Simulation summary

BaNiIn2 (space group Cmcm) by r2SCAN, for the best-conducting or the mean polarisation => lowest plasmon energy (best-conducting or mean polarization) 10.34 eV
MgHgCd (space group P4mm) by r2SCAN, for the best-conducting or the mean polarisation => lowest plasmon energy (best-conducting or mean polarization) 8.58 eV
CaPtB (space group P-6m2) by r2SCAN, for the best-conducting or the mean polarisation (remark: above a zero of ε1 at 3.93 eV that is too damped to count) => lowest plasmon energy (best-conducting or mean polarization) 8.10 eV
YPb3 (space group Pm-3m) by r2SCAN, for the best-conducting or the mean polarisation => lowest plasmon energy (best-conducting or mean polarization) 13.05 eV
BaPd2In2 (space group P4/nmm), wavelength: 532, thickness: 10 by PBEsol, for the best-conducting or the mean polarisation => lowest plasmon energy (best-conducting or mean polarization) 10.05 eV
ThSi2-type barium digermanide by r2SCAN+rVV10, for the best-conducting or the mean polarisation (remark: above a zero of ε1 at 0.60 eV that is too damped to count) => lowest plasmon energy (best-conducting or mean polarization) 11.82 eV
rock-salt zirconium monosulfide (space group Fm-3m) by r2SCAN, for the best-conducting or the mean polarisation => lowest plasmon energy (best-conducting or mean polarization) 4.12 eV
SrZrSe2 (space group P4/mmm), wavelength: 633, thickness: 10 by PBEsol, for the best-conducting or the mean polarisation => lowest plasmon energy (best-conducting or mean polarization) 2.01 eV